LaSmN2 (P4/mmm)
functional: MACE-MPA-0 (machine-learned potential)
average volume per atom: 17.5 Å³/atom

TlSbTeO6 (#149), neutral Xe at an interstitial site (Xe_{i}), 27-atom supercell
functional: r2SCAN
computed largest energy gap near the Fermi level: 2.237 eV
computed gap between the highest occupied and lowest unoccupied levels: 2.237 eV

Ti2W3C2N3 (P3m1), S substituting for C (next to 6 W), 1 in 8
functional: r2SCAN+rVV10
mean density of states in a window of roughly ±0.4 eV centred on E_F: 0.368 states/eV per atom
spin polarisation near the Fermi level: -8.56 %
net spin magnetization integrated over the cell: 4.936 Bohr magnetons
max. atomic spin moment m_s: 0.401 Bohr magnetons

Ca2AuO2Br(11-20) (#166), 5.7 Å thick film
functional: PBEsol
surface energy per unit area: 0.74 J/m^2

zircon-type ScVO4 (I41/amd), (110) surface, 12.0 Å film
functional: PBEsol
electron affinity: 5.27 eV

In6Ga4As3P3Sb4 (#21)
functional: r2SCAN
average volume per atom: 27.7 Å³/atom

CsRb4Br5 (#71)
functional: HLE17
computed largest energy gap near the Fermi level: 5.827 eV
computed gap between the highest occupied and lowest unoccupied levels: 5.827 eV

Cu2In(001) (#63), 6.4 Å thick film
functional: r2SCAN
surface energy per unit area: 1.01 J/m^2